Simulation summary

[r2SCAN meta-GGA] WLuN3 (No. 40): lowest optical phonon at the zone centre (negative if imaginary) = 70.90 cm⁻¹, mean electronic relative permittivity = 7.000, long-wavelength refractive index (mean over directions) = 2.646
[PET-OMat-S (machine-learned potential)] Sc6Ru2LiAg3 (I4mm): bulk modulus = 78 GPa
[AK13] AlZnAsO (No. 29): computed band gap = 1.8 eV
[r2SCAN+D3(BJ)] PF3 (No. 40), under 1 GPa (remark: without LO-TO splitting): top optical phonon = 845 cm⁻¹
[Stillinger-Weber (force field)] Hg3CdTe4 (No. 160), under 0.5 GPa (remark: without LO-TO splitting): top optical phonon = 200 cm⁻¹
[DFT-LDA] PbSrCl4 (No. 123), fixed BaPbCl4 cell: lowest optical phonon at the zone centre (negative if imaginary) = 38.63 cm⁻¹, mean electronic relative permittivity = 3.864, long-wavelength refractive index (mean over directions) = 1.966, birefringence (extraordinary less ordinary index) = -0.034
[optB88-vdW] NiPtS4 (No. 12): bulk modulus = 57 GPa
[SCAN0] AlGaN2 (No. 123), uniaxial strain ε = +3% along [100]: computed smallest direct gap = 4.096 eV
[mTASK] LiRbH2Cl4 (No. 97) (remark: doubtful): hole mass (harmonic mean over directions) = 1.686 m_e
[PET-OMat-S (machine-learned potential)] CoFe2Au6Zr3 (No. 12) (remark: without LO-TO splitting): top optical phonon = 200 cm⁻¹
[r2SCAN+rVV10] PbAt2 (P63mc), +1.2% uniaxial strain along [11-20]: lowest optical phonon at the zone centre (negative if imaginary) = 13.45 cm⁻¹
[DFT-LDA] MnF3 (No. 167), fixed CoF3 cell: net moment = 1.0 μB per atom